tetragonal SrTiO₃ (I4/mcm, No. 140), point defect Na(Sr), charge -1
functional: DFT (r2SCAN)
remark: such values missed their lab check, which had only other elements
mean initial-state Ti 2p binding energy shift of 3 atoms at 3.3 Å from the defect centre, relative to the pristine crystal: 0.01 eV
mean initial-state Sr 3d binding energy shift of 2 atoms at 3.9 Å from the defect centre, relative to the pristine crystal: 0.05 eV
Sr 3d EB(defective) − EB(pristine) in the initial-state picture for an atom 4.0 Å from the defect centre: 0.05 eV